First-principles data

crystal	symmetry	case	theory	remark	result
Sb2O5	No. 14	at a pressure of 5 GPa	HSE06@PBE	-	theoretical Eg (direct) 2.128 eV
ordered Ba0.5Ca0.5TiO3	No. 38	-	SevenNet-0 (machine-learned potential)	-	average volume per atom 12.7 A^3/atom
AgAlSeS	No. 24	-	MACE-MPA-0 (machine-learned potential)	-	average volume per atom 23.5 A^3/atom
ordered PbSe0.2Te0.8	No. 166	-3% uniaxial deformation along [11-20]	DFT (PBEsol)	-	average volume per atom 32.0 A^3/atom
VSnS4	No. 65	-	DFT (PBE)	-	density of states N(E) averaged over approximately EF ± 0.2 eV 0.366 states/eV per atom; DOS spin polarization near EF 67.59 %; largest on-site spin moment 1.106 μ_B
In2GaTlTe6	P-6m2	-	MACE-MPA-0 (machine-learned potential)	without LO-TO splitting	highest optical phonon frequency at Γ 161 cm⁻¹
Y3ScHg4	No. 229	-	DFT (PBE)	-	E_f -0.49 eV per atom
ordered Mg0.25Cd0.25Zn0.5O	No. 8	-	PBE+D3(BJ)	-	hole eff. mass (directional harmonic avg.) 0.499 m_e
CaPbNb2O6	No. 38	-1.5% uniaxial deformation along [100]	DFT (PBEsol)	-	strain averaged over the two transverse directions 0.482 %
KBaSnNbO6	No. 216	-	DFT-LDA	doubtful: it includes the strain energy of another functional's geometry	E_f -2.76 eV per atom
ordered PbS0.5Se0.5	No. 166	-	DFT (PBE)	doubtful: it includes the strain energy of another functional's geometry	total energy with respect to the Amm2 structure -62.04 meV per atom
WMoS4	-	sheet, +0.8% uniaxial strain along a shortest lattice vector	revPBE	-	theoretical Eg (direct) 1.623 eV